Calculated properties

With HSE, we obtain for ordered In$_{2}$S$_{2}$Te$_{0.5}$Se$_{0.5}$ in Imm2 an electron band mass of 0.26 m0. With HSE, we obtain for In3AlAsSb3 in Cm an electron band mass of 0.04 m0. With GGA-PBEsol, we obtain for ordered GaP$_{0.4}$As$_{0.2}$Sb$_{0.4}$ in I$\bar{4}$m2 (remark: doubtful: the gap is so narrow that the bands may be inverted) an electron band mass of 0.03 m0. With HSE06+D3(BJ), we obtain for Sb$_{2}$S$_{2}$Te in R$\bar{3}$m an electron band mass of 0.15 m0. Calculations on CsCuSe (cesium copper selenide) in Cmcm with MS-PBEl yield an electron band mass of 0.54 m0. With r2SCAN+D4, we obtain for Al5P2SbAs2 in C2 (remark: doubtful) an electron band mass of 0.32 m0. Calculations on MgPb$_{4}$Se$_{5}$ (magnesium lead selenide) in C2/m with GGA-PBEsol yield an electron band mass of 0.19 m0. Calculations on LiAl$_{2}$S$_{3}$I in Cm with mTASK yield an electron band mass of 0.51 m0. With DFT-LDA, we obtain for InSiP in R3m an electron band mass of 0.18 m0. With HSEsol, we obtain for Al2NP in P3m1 (remark: doubtful: the gap is so narrow that the bands may be inverted) an electron band mass of 0.22 m0. With BEEF-vdW, we obtain for MgLaNO in Pmc2$_{1}$ an electron band mass of 0.40 m0. Calculations on ordered K$_{0.5}$Li$_{0.5}$BeP in P$\bar{3}$m1 with r²SCAN yield an electron band mass of 0.55 m0.